1. grain-boundary Zn in fcc Cu (Σ27 symmetric tilt, (115) plane, [11̄0] axis), solute swapped for a Cu atom 2.0 Å from the plane of the boundary, one per 1.00 nm² of boundary area: r2SCAN (remark: this method missed its lab check) segregation energy from a substitutional site in bulk Cu (negative if bound) -0.03 eV